Calculations on the reaction Ru(tmm)(CO)3 → Ru(tmm)(CO)2* + CO* (Ru(tmm)(CO)3 = tricarbonyl(trimethylenemethane)ruthenium) at a full inhibitor layer of butylsilane (bound by SiH3(nBu) → SiC4H11* + ½ H2; 5.6 per nm²) on clean TiN(100) (1.78 nm² slab cell, gas phase at 10 Pa) with transition-state theory on optB88-vdW//r²SCAN+rVV10 (remark: not checked against measurements; from a constrained structure, not a true saddle; with estimated vibrations) yield a log10 of the reaction probability per collision (250 °C) of -59.2.
Calculations on the reaction [C6H5N]H* + MoO2Cl2 → [C6H5N]MoO2Cl* + HCl at a full inhibitor layer of aniline (bound by aniline → C6H6N* + H*; 1.7 per nm²), less one molecule per cell, on HfO$_2$ (amorphous, bare surface) (1.19 nm² slab cell, gas phase at 10 Pa) with transition-state theory on HSE06-D3(BJ)//r²SCAN+rVV10 (remark: not checked against measurements; one patch of a glass that a learned potential made; the reference layer relaxed to a lower form; with estimated vibrations) yield a log10 of the reaction probability per collision (400 °C) of 0.0.
With transition-state theory on optB88-vdW//r²SCAN+rVV10, we obtain for the reaction MoCl5 → MoCl4* + Cl* at a full inhibitor layer of pinacolborane (bound by HBpin → BC6H12O2* + ½ H2; 2.6 per nm²) on bare Mo(110) (1.54 nm² cell, gas at 10 Pa) (remark: not checked against measurements; each molecule is taken to wait as the bound ion; from a constrained structure, not a true saddle; the top may be a constrained point on the way into the layer; with estimated vibrations) a log10 of the reaction probability per collision (400 °C) of -4.3.
Calculations on the reaction O-H* + Ru(EtCp)2 → O-Ru(EtCp)* + EtCpH (Ru(EtCp)2 = bis(ethylcyclopentadienyl)ruthenium) at a full inhibitor layer of pyridine (bound by pyridine → C5H4N* + H*; 2.0 per nm²) on amorphous MoO$_3$ with 4.1 × 10¹⁴ OH/cm² (model of Mo native oxide) (1.46 nm² slab cell, gas phase at 10 Pa) with transition-state theory on HSE06-D3(BJ)//r²SCAN+rVV10 (remark: not checked against measurements; a higher saddle may lie on the way; no saddle was found; one patch of a glass that a learned potential made; the products lie above the transition state; with estimated vibrations) yield a log10 of the reaction probability per collision (250 °C) of -16.5.
Calculations on the reaction [C4H9S]* + Hf(NMe2)4 → NMe2* + [C4H9S]Hf(NMe2)3 (Hf(NMe2)4 = tetrakis(dimethylamido)hafnium) at a full inhibitor layer of butanethiol (bound by BuSH + OH* → C4H9S* + H2O; 3.8 per nm²), less one molecule per cell, on amorphous-like RuO$_2$ layer on Ru(0001) with 3.8 surface OH per nm² (modelling Ru's native oxide) (1.57 nm² slab cell, gas phase at 10 Pa) with transition-state theory on optB88-vdW//r²SCAN+rVV10 (remark: not checked against measurements; from a constrained structure, not a true saddle; its electronic state is in doubt; one patch of a glass that a learned potential made; the reference layer relaxed to a lower form; the true top may be higher; with estimated vibrations) yield a log10 of the reaction probability per collision (250 °C) of -10.5.
With transition-state theory on r²SCAN+rVV10, we obtain for the reaction [C2H3O2]* + Ru(C6H6)(chd) → [C2H3O2]Ru(C6H6)* + chd (Ru(C6H6)(chd) = (benzene)(1,3-cyclohexadiene)ruthenium) at a full inhibitor layer of acetic acid (bound by AcOH → C2H3O2* + ½ H2; 7.6 per nm²) on bare Ru(0001) (1.57 nm² cell, gas at 10 Pa) (remark: not checked against measurements; from a constrained structure, not a true saddle; the true top may be higher; with estimated vibrations) a log10 of the reaction probability per collision (250 °C) of -30.1.
Calculations on the reaction Ru(acac)2* + H2 → RuH(acac)* + Hacac on amorphous Ta2O5 with 4.7 OH per nm², carrying the product of O-H* + Ru(acac)3 → O-Ru(acac)2* + Hacac (1.27 nm² slab cell, gas phase at 10 Pa) with transition-state theory on optB88-vdW//r²SCAN+rVV10 (remark: not checked against measurements; a higher saddle may lie on the way; a structure isn't fully relaxed; an unconfirmed saddle; from a constrained structure, not a true saddle; one patch of a glass that a learned potential made; the slab has a lower form) yield a log10 of the reaction probability per collision (250 °C) of -11.2.
With transition-state theory on optB88-vdW//r²SCAN+rVV10, we obtain for the reaction [C4H9S]* + MoCl5 → Cl* + [C4H9S]MoCl4 at a full inhibitor layer of butanethiol (bound by BuSH → C4H9S* + ½ H2; 7.0 per nm²) on clean Rh(111) (0.99 nm² slab cell, gas phase at 10 Pa) (remark: not checked against measurements; a surface atom is drawn up, over an unknown barrier; an inhibitor lifts off the surface, over an unknown barrier; from a constrained structure, not a true saddle; its electronic state is in doubt; r2SCAN+rVV10's magnetism here may be an artefact; with estimated vibrations) a log10 of the reaction probability per collision (400 °C) of -25.6.
Calculations on the reaction N-H* + MoCl5 → N-MoCl4* + HCl on NH$_2$- and H-passivated Si(100)-(2×1) with one of each on every dimer and the NH$_2$ groups lined up on a single side of the row (1.18 nm² slab cell, gas phase at 10 Pa) with transition-state theory on optB88-vdW//r²SCAN+rVV10 (remark: r2SCAN+rVV10 missed its lab check on sticking probabilities; a higher saddle may lie on the way; the saddle covers only part of the step; the saddle may be that of another motion) yield a log10 of the reaction probability per collision (250 °C) of 0.0.
With transition-state theory on optB88-vdW//r²SCAN+rVV10, we obtain for the reaction [C6H6N]* + HfCl4 → Cl* + [C6H6N]HfCl3 at a full inhibitor layer of aniline (bound by aniline → C6H6N* + ½ H2; 4.3 per nm²), less one molecule per cell, on clean NiAl(110) (0.92 nm² slab cell, gas phase at 10 Pa) (remark: not checked against measurements; from a constrained structure, not a true saddle; with estimated vibrations) a log10 of the reaction probability per collision (250 °C) of -1.9.
Calculations on the reaction Hf(NMe2)4 → C8H23HfN4* + H* (by C-H scission; Hf(NMe2)4 = tetrakis(dimethylamido)hafnium) at a full inhibitor layer of (dimethylamino)dimethyl(octyl)silane (bound by SiMe2(nOct)(NMe2) → SiC11H26N* + CH3*; 1.3 per nm²) on clean W(110) (1.48 nm² slab cell, gas phase at 10 Pa) with transition-state theory on rev-vdW-DF2//r²SCAN+rVV10 (remark: not checked against measurements; with estimated vibrations) yield a log10 of the reaction probability per collision (250 °C) of -13.6.
With transition-state theory on r²SCAN+rVV10, we obtain for the reaction Mo(C6H6)2 → Mo(C6H6)* + C6H6 on native cobalt oxide, modelled as wurtzite CoO(0001) with 5.7 bridging OH/nm² (1.40 nm² slab cell, gas phase at 10 Pa) (remark: this method missed its lab check on sticking probabilities; a lower path may exist; a structure isn't fully relaxed) a log10 of the reaction probability per collision (250 °C) of -6.0.
Calculations on the reaction [C6H5FN]* + HfCl4 → Cl* + [C6H5FN]HfCl3 at a full inhibitor layer of FC6H4NH2 (bound by FC6H4NH2 → C6H5NF* + ½ H2; 5.4 per nm²) on clean Cu(111) (1.48 nm² slab cell, gas phase at 10 Pa) with transition-state theory on rev-vdW-DF2//r²SCAN+rVV10 (remark: not checked against measurements; a surface atom is drawn up, over an unknown barrier; no saddle was found; the products lie above the transition state; with estimated vibrations) yield a log10 of the reaction probability per collision (250 °C) of -15.6.